DFT results

1. NbIrIn [P-62m]: r²SCAN 450 nm reflectance 54 %, 550 nm reflectance 58 %, 633 nm reflectance 57 %, 650 nm reflectance 56 %
2. Sc3MoRu4 [P4/mmm]: r²SCAN 450 nm reflectance 53 %, 550 nm reflectance 53 %, 633 nm reflectance 59 %, 650 nm reflectance 60 %
3. LaMg10Ag2 [Fmmm]: r²SCAN 450 nm reflectance 69 %, 550 nm reflectance 71 %, 633 nm reflectance 76 %, 650 nm reflectance 76 %
4. NdAu3Al7 [R-3c]: r²SCAN 450 nm reflectance 56 %, 550 nm reflectance 59 %, 633 nm reflectance 59 %, 650 nm reflectance 59 %
5. Sc2GaAl3 [Pmm2]: r²SCAN 450 nm reflectance 52 %, 550 nm reflectance 49 %, 633 nm reflectance 54 %, 650 nm reflectance 55 %
6. Sr4Au [Pm-3m]: r²SCAN 450 nm reflectance 49 %, 550 nm reflectance 75 %, 633 nm reflectance 77 %, 650 nm reflectance 77 %
7. La7Ir3 [P63mc]: r²SCAN 450 nm reflectance 47 %, 550 nm reflectance 52 %, 633 nm reflectance 55 %, 650 nm reflectance 56 %
8. Ba2YPdO6 [Fm-3m]: r²SCAN 450 nm reflectance 24 %, 550 nm reflectance 17 %, 633 nm reflectance 14 %, 650 nm reflectance 14 %
9. BaAuSnGe2 [I4mm]: r²SCAN 450 nm reflectance 53 %, 550 nm reflectance 52 %, 633 nm reflectance 58 %, 650 nm reflectance 60 %
10. CaAuSn2 [Cmcm]: r²SCAN 450 nm reflectance 59 %, 550 nm reflectance 54 %, 633 nm reflectance 54 %, 650 nm reflectance 54 %
11. Pa2CoC2 [I4/mmm]: r²SCAN 450 nm reflectance 48 %, 550 nm reflectance 50 %, 633 nm reflectance 48 %, 650 nm reflectance 48 %
12. Y2Ru2Zn15 [R-3m]: r²SCAN 450 nm reflectance 56 %, 550 nm reflectance 64 %, 633 nm reflectance 64 %, 650 nm reflectance 64 %
13. HfGe [P63/mmc]: r²SCAN 450 nm reflectance 44 %, 550 nm reflectance 47 %, 633 nm reflectance 48 %, 650 nm reflectance 48 %
14. SrCaCuAs2 [Cmc2_1]: r²SCAN 450 nm reflectance 32 %, 550 nm reflectance 23 %, 633 nm reflectance 18 %, 650 nm reflectance 17 %
15. La2NiPd3Ge4 [P-4m2]: r²SCAN 450 nm reflectance 42 %, 550 nm reflectance 49 %, 633 nm reflectance 51 %, 650 nm reflectance 51 %
16. Sc2MgRh5B2 [P4/mbm]: r²SCAN 450 nm reflectance 45 %, 550 nm reflectance 51 %, 633 nm reflectance 51 %, 650 nm reflectance 50 %